Calculated properties

Crystal  Theory  Remark  Lowest hopping diffusion barrier [eV]
one Mn adatom on the Ru(0001) surface biaxially compressed by 3%  PBEsol  not checked against measurements  0.163